First-principles data

When an Au₂Zn₃(0001) slab (P3̄m1, #164) (10.6 Å slab) is calculated with r²SCAN (remark: doubtful), the density of states within about 0.2 eV of the Fermi level is 0.298 states/eV per atom.
When lanthanum-site yttrium (18-fold site) in LaCo₄B (P6/mmm, #191) (1-in-6 replacement) is calculated with GGA-PBEsol, the lattice constant a is 5.031 Å, the lattice constant c is 6.749 Å, the mean distance from the doped site to its 18 nearest neighbours is 2.866 Å and the change in volume per atom is -0.816 %.
We ran HSE06+D3 on SbH₄I (P4/nmm, #129) and found that its Poisson's ratio (Hill average) is 0.288.
When a ZrOsAs(101̄0) slab (P6̄2m, #189) (22.7 Å slab) is calculated with HSE, the calculated band gap is 0.00 eV. Measurements on bulk ZrOsAs (C22 (Fe2P type), P-62m) find a band gap of 0 eV (a metal, no gap).
When In₄Ga₂N₅As (P1, #1) is calculated with r²SCAN, the density of states within about 0.4 eV of the Fermi level is 0.071 states/eV per atom.
When an YScInN₃(001) slab (P4/nmm, #129) (13.9 Å slab) is calculated with HISS, the calculated band gap is 2.19 eV.
When the (311) surface of Cu3Ge (Pm-3m) (11.0 Å film) is calculated with DFT-LDA, the calculated band gap is 0.00 eV.
When an ordered BaZnSi₀.₅Sn₀.₅(112̄0) slab (P6̄m2, #187) (9.0 Å slab) is calculated with HISS, the calculated smallest direct gap is 0.558 eV.
When a neutral Zn interstitial in Ca3Zn (Cmcm) (24-atom cell, Ca-rich) is calculated with AM05 (remark: doubtful: it includes the strain energy of another functional's geometry), the defect formation energy is 0.40 eV.
We ran GGA-PBEsol on a neutral titanium antisite on the magnesium site (site 2 of 2) in Mg₇TiH₁₆ (Fm3̄m, #225) (24 atoms per supercell) (remark: doubtful) and found that its spin polarisation near the Fermi level is 5.14 %.
We ran DFT-LDA on ordered Mg₀.₆Zn₀.₄ (Immm, #71) and found that its bulk modulus is 56 GPa.
We ran rev-vdW-DF2 on a CaPtPdIn(110) slab (F4̄3m, #216) (4.7 Å slab) and found that its work function is 3.23 eV.